Computed values

La$_3$Zn$_2$In (P4/mmm, tetragonal) by r2SCAN meta-GGA -> nearest-neighbour La–Zn distance 3.23 angstrom, nearest-neighbour La–In distance 3.44 angstrom
Ag3IrI2Cl6 (C2/m) by r2SCAN+rVV10 -> nearest-neighbour Ir–Cl distance 2.31 angstrom, nearest-neighbour Ag–I distance 2.75 angstrom, nearest-neighbour Ag–Cl distance 2.76 angstrom
Rb$_3$PuSb$_2$Te$_6$ (C2/m, monoclinic) by r2SCAN+rVV10 -> nearest-neighbour Sb–Te distance 3.09 angstrom, nearest-neighbour Pu–Te distance 3.15 angstrom, nearest-neighbour Rb–Te distance 3.60 angstrom
Pd$_3$Ag$_2$As$_2$ (C2/m, monoclinic) by r2SCAN meta-GGA -> nearest-neighbour Pd–As distance 2.52 angstrom, nearest-neighbour Pd–Ag distance 2.83 angstrom
Pd$_2$PtIn (P4/mmm, tetragonal) by r2SCAN meta-GGA -> nearest-neighbour Pd–In distance 2.82 angstrom, nearest-neighbour Pd–Pt distance 2.82 angstrom
Y$_6$As$_2$P$_3$Te (C2/m, monoclinic) by r2SCAN meta-GGA -> nearest-neighbour Y–P distance 2.77 angstrom, nearest-neighbour Y–As distance 2.91 angstrom, nearest-neighbour Y–Te distance 3.04 angstrom
NdAuAs2 (Pnma) by r2SCAN meta-GGA -> closest As–As contact distance 2.58 angstrom, nearest-neighbour Au–As distance 2.69 angstrom, nearest-neighbour Nd–As distance 3.01 angstrom
Ca$_2$Pd$_2$Au (C2/c, monoclinic) by r2SCAN meta-GGA -> closest Pd–Pd contact distance 2.68 angstrom, nearest-neighbour Pd–Au distance 2.73 angstrom, nearest-neighbour Ca–Pd distance 2.95 angstrom
La$_2$ScRh$_4$Sb$_3$ (P-4m2, tetragonal) by r2SCAN meta-GGA -> nearest-neighbour Rh–Sb distance 2.58 angstrom, nearest-neighbour Sc–Rh distance 2.67 angstrom, nearest-neighbour La–Sb distance 3.36 angstrom
TlYSnBr6 (P-31c) by r2SCAN+rVV10 -> nearest-neighbour Y–Br distance 2.80 angstrom, nearest-neighbour Sn–Br distance 2.96 angstrom, nearest-neighbour Tl–Br distance 3.27 angstrom
TiTaCr (Imma, orthorhombic) by r2SCAN meta-GGA -> closest Cr–Cr contact distance 2.50 angstrom, nearest-neighbour Ta–Cr distance 2.57 angstrom, nearest-neighbour Ti–Cr distance 2.93 angstrom
ZrB$_{12}$H$_{12}$ (C2/c, monoclinic) by r2SCAN meta-GGA -> nearest-neighbour B–H distance 1.19 angstrom, nearest-neighbour Zr–H distance 2.15 angstrom
Sc$_2$CoNiGa$_4$ (Amm2, orthorhombic) by r2SCAN meta-GGA -> nearest-neighbour Co–Ga distance 2.42 angstrom, nearest-neighbour Ni–Ga distance 2.42 angstrom, nearest-neighbour Sc–Co distance 2.63 angstrom, nearest-neighbour Sc–Ni distance 2.66 angstrom
LiTlPuCl$_6$ (P-31c, trigonal) by r2SCAN+rVV10 -> nearest-neighbour Li–Cl distance 2.56 angstrom, nearest-neighbour Pu–Cl distance 2.60 angstrom, nearest-neighbour Tl–Cl distance 3.13 angstrom
MnIr4Al3 (I4/mmm) by r2SCAN meta-GGA -> nearest-neighbour Ir–Al distance 2.58 angstrom, nearest-neighbour Mn–Ir distance 2.62 angstrom
Rb3Pa3UN8 (R-3m) by r2SCAN meta-GGA -> nearest-neighbour U–N distance 2.20 angstrom, nearest-neighbour Pa–N distance 2.29 angstrom, nearest-neighbour Rb–N distance 3.14 angstrom
Rb$_4$KCuSb$_2$ (R-3m, rhombohedral) by r2SCAN+rVV10 -> nearest-neighbour Cu–Sb distance 2.48 angstrom, nearest-neighbour Rb–Cu distance 3.61 angstrom, nearest-neighbour Rb–Sb distance 3.63 angstrom, nearest-neighbour Rb–K distance 3.80 angstrom
C$_4$H$_4$B$_2$N$_{20}$ (P-1, triclinic) by r2SCAN+rVV10 -> nearest-neighbour C–H distance 1.08 angstrom, closest N–N contact distance 1.13 angstrom, nearest-neighbour C–N distance 1.34 angstrom, nearest-neighbour B–N distance 1.51 angstrom
K$_3$YSb$_2$O$_6$ (P-3m1, trigonal) by r2SCAN meta-GGA -> nearest-neighbour Sb–O distance 1.93 angstrom, nearest-neighbour Y–O distance 2.26 angstrom, nearest-neighbour K–O distance 2.85 angstrom
SrYCuSi3 (Fmmm) by r2SCAN meta-GGA -> nearest-neighbour Cu–Si distance 2.28 angstrom, closest Si–Si contact distance 2.32 angstrom, nearest-neighbour Y–Si distance 3.11 angstrom, nearest-neighbour Sr–Cu distance 3.18 angstrom
La$_3$SeI$_7$ (P3m1, trigonal) by r2SCAN+rVV10 -> nearest-neighbour La–Se distance 2.89 angstrom, nearest-neighbour La–I distance 3.18 angstrom
ScCo2IrB (P4/mmm) by r2SCAN meta-GGA -> nearest-neighbour Co–B distance 1.96 angstrom, nearest-neighbour Ir–B distance 2.03 angstrom, nearest-neighbour Sc–Ir distance 2.78 angstrom
Tl$_2$Cr$_2$TaSe$_6$ (C2/m, monoclinic) by r2SCAN+rVV10 -> nearest-neighbour Cr–Se distance 2.56 angstrom, nearest-neighbour Ta–Se distance 2.59 angstrom, nearest-neighbour Tl–Se distance 3.22 angstrom
La$_8$CoRhAu$_2$ (P2/m, monoclinic) by r2SCAN meta-GGA -> nearest-neighbour La–Co distance 2.47 angstrom, nearest-neighbour La–Rh distance 2.66 angstrom, nearest-neighbour La–Au distance 3.06 angstrom
Cs$_2$NaCeBr$_6$ (Fm-3m, cubic) by r2SCAN+U -> nearest-neighbour Na–Br distance 2.88 angstrom, nearest-neighbour Ce–Br distance 2.89 angstrom, nearest-neighbour Cs–Br distance 4.08 angstrom
CoPdSi$_4$ (R-3m, rhombohedral) by r2SCAN meta-GGA -> nearest-neighbour Co–Si distance 2.25 angstrom, nearest-neighbour Pd–Si distance 2.45 angstrom
Hf$_2$Mn$_3$Al (P6$_3$/mmc, hexagonal) by r2SCAN meta-GGA -> closest Mn–Mn contact distance 2.51 angstrom, nearest-neighbour Mn–Al distance 2.60 angstrom, nearest-neighbour Hf–Mn distance 3.01 angstrom
Li$_2$HfTiIr$_2$Sn$_2$ (P-4m2, tetragonal) by r2SCAN meta-GGA -> nearest-neighbour Li–Sn distance 2.70 angstrom, nearest-neighbour Li–Ti distance 2.70 angstrom, nearest-neighbour Ir–Sn distance 2.73 angstrom, nearest-neighbour Ti–Ir distance 2.73 angstrom, nearest-neighbour Hf–Ir distance 2.77 angstrom
CaPtInSn (Cmc2$_1$, orthorhombic) by r2SCAN meta-GGA -> nearest-neighbour Pt–Sn distance 2.75 angstrom, nearest-neighbour Pt–In distance 2.77 angstrom, nearest-neighbour Ca–Pt distance 3.04 angstrom
Ru$_9$Zn$_7$Sb$_8$ (Fm-3m, cubic) by r2SCAN meta-GGA -> nearest-neighbour Ru–Zn distance 2.55 angstrom, nearest-neighbour Ru–Sb distance 2.61 angstrom
C20H34N4O8 (P-1) by r2SCAN+rVV10 -> nearest-neighbour H–O distance 0.98 angstrom, nearest-neighbour H–N distance 1.02 angstrom, nearest-neighbour C–H distance 1.08 angstrom, nearest-neighbour C–O distance 1.24 angstrom, closest C–C contact distance 1.39 angstrom
Rb$_3$TlCl$_6$ (P2$_1$/c, monoclinic) by r2SCAN+rVV10 -> nearest-neighbour Tl–Cl distance 2.55 angstrom, nearest-neighbour Rb–Cl distance 3.11 angstrom